[GGA-PBE] Bi7As3 [Cm], -1% biaxial strain in the (010) plane: mean atomic volume = 32 Å³/atom
[GGA-PBEsol] In5BSbPAs4 [Pm, monoclinic]: calculated VBM–CBM gap = 0.0 eV
[PBE+D3] Ge3Si3N8 [Imm2, orthorhombic], shear strain of +1.5% between the [001] and [010] directions: calculated VBM–CBM gap = 2.0 eV
[GGA-PBEsol] CoPdLa2Si4 [Amm2, orthorhombic], under an applied pressure of 8 GPa: near-Fermi-level density of states (DOS, window half-width ≈ 0.2 eV) = 0.353 states/eV per atom
[revTPSS] GeBiSbS4 [R3m, rhombohedral] (remark: doubtful: the gap is so narrow that the bands may be inverted): CBM effective mass = 1.10 mₑ
[GGA-PBE] CaSr2O3 [P-3m1, trigonal], (0001) biaxial strain, ε = +1.2%: lattice parameter a = 3.638 angstrom, c-axis lattice parameter = 8.756 angstrom, density ρ = 4.357 g/cm^3, average nearest-neighbor distance = 2.543 angstrom, shortest Ca nearest-neighbour distance = 2.499 angstrom, maximum first-shell bond length around calcium = 2.499 angstrom
[PBE+D3(BJ)] Zr4LiN4Cl4 [R-3m, rhombohedral], (0001) biaxial strain, ε = -1.5%: lattice parameter a = 3.583 angstrom, c-axis lattice parameter = 56.73 angstrom, density ρ = 4.500 g/cm^3, average nearest-neighbor distance = 2.289 angstrom, shortest Zr nearest-neighbour distance = 2.084 angstrom, maximum first-shell bond length around zirconium = 2.257 angstrom
[GGA-PBEsol] L12 Ir3Zr [Pm-3m, cubic]: softest optical mode frequency at q = 0 (negative if unstable) = 142.6 cm-1
[DFT-LDA] SnVAs2Cl2 [P2/m, monoclinic], under an applied pressure of 0.5 GPa: near-Fermi-level density of states (DOS, window half-width ≈ 0.2 eV) = 0.571 states/eV per atom, spin polarization near E_F = 29.28 %, maximum local spin moment = 0.489 Bohr magnetons
[PET-OMat-S (machine-learned potential)] SnMn3C [Pm-3m, cubic], (001) biaxial strain, ε = +1%: mean atomic volume = 12 Å³/atom
[PET-OMat-S (machine-learned potential)] Ni7CoSiGe7 [Cm, monoclinic]: bulk modulus B_0 = 140 GPa
[MEAM (force field)] Ni2Fe2Mn [I4mm, tetragonal], under uniaxial strain of +2% in the [001] direction: energy relative to the unstrained structure = 1.645 meV atom⁻¹, uniaxial tensile stress (negative in compression) = 2.344 GPa
[r²SCAN] WReS4, sheet (remark: doubtful: it includes the strain energy of another functional's geometry): E_f = -0.6 eV per atom
[GGA-PBE] Ag2Co2AlGaO6 [Pmm2], +1.2% biaxial strain in the (001) plane (remark: not the ground state): lattice parameter a = 3.394 angstrom, b = 3.891 angstrom, c-axis lattice parameter = 10.75 angstrom, density ρ = 6.154 g/cm^3, average nearest-neighbor distance = 2.009 angstrom, shortest Ga nearest-neighbour distance = 1.891 angstrom
[GGA-PBEsol] SnGe3Si2N8 [Pm, monoclinic] (remark: doubtful): harmonic mean of the directional hole effective masses = 1.835 mₑ
[DFT-LDA] InGa3Se2S2 [P3m1], +1.5% uniaxial strain along [1-100]: energy relative to the unstrained structure = 1.389 meV atom⁻¹, uniaxial tensile stress (negative in compression) = 1.276 GPa